Calculated properties

Within r2SCAN, CuCdLa2 [P4/mmm, #123] (in the unit cell of La2AgCu) is found to have a lowest zone-center optical phonon frequency (negative if imaginary) of 76.15 cm^-1. HfSnSe2Te2 [P-3m1] (-1.2% uniaxial strain along [0001]) was studied in HSE12s, where its density of electronic states g(E) within roughly 0.2 eV on either side of the Fermi level equals 0.117 states/eV per atom.